ordered PdSi0.25Ge0.75 (Pm) was studied in DFT (PBE) (remark: doubtful: it includes the strain energy of another functional's geometry), where its E_form equals -0.46 eV per atom.
Within PW91, RuCo (P2/m) (remark: doubtful: it includes the strain energy of another functional's geometry) is found to have an E_form of 0.18 eV per atom.
Within DFT (PBE), ScTaFeCo (P4mm) is found to have an E_form of -0.25 eV per atom.
Within PW91, a sheet of CrBr3 is found to have an E_form of -1.00 eV per atom.
quartz-type GeO2 was studied in SCAN (remark: doubtful: it includes the strain energy of another functional's geometry), where its E_form equals -1.74 eV per atom. In experiments on GeO2 (P3221), the formation enthalpy is -551 kJ/mol (hexagonal, 298 K).
Hg2MgZn3Se6 (P1) was studied in DFT (PBEsol), where its E_form equals -0.59 eV per atom.
Within DFT (PBE), Sn3SiGe (Pm) (remark: doubtful: it includes the strain energy of another functional's geometry) is found to have an E_form of 0.10 eV per atom.
ordered W0.25Mo0.75Se2 (Pmm2) was studied in MACE-MPA-0 (machine-learned potential) (remark: doubtful: it includes the strain energy of another functional's geometry), where its E_form equals -0.61 eV per atom.
Within AM05, Ru9Hg3BC2 (P-3m1) (remark: doubtful: it includes the strain energy of another functional's geometry) is found to have an E_form of 0.18 eV per atom.
Within r2SCAN meta-GGA, Sr2HfRuO6 (I4/m) (remark: doubtful: it includes the strain energy of another functional's geometry) is found to have an E_form of -2.84 eV per atom.
RuNiCu (I4mm) was studied in MACE-MPA-0 (machine-learned potential), where its E_form equals 0.16 eV per atom.
Pb2SnGeS4 (Pm) was studied in optB88-vdW (remark: doubtful: it includes the strain energy of another functional's geometry), where its E_form equals -0.62 eV per atom.
Within DFT-LDA, CsAlS2 (C2/c) is found to have an E_form of -1.47 eV per atom.
Within r2SCAN meta-GGA, Si3Ge3N8 (C2) is found to have an E_form of -0.64 eV per atom.
Mn3Ge (P63/mmc) was studied in MACE-MPA-0 (machine-learned potential), where its E_form equals -0.11 eV per atom.
K2NiAs2 (Cmcm) was studied in DFT-LDA, where its E_form equals -0.44 eV per atom.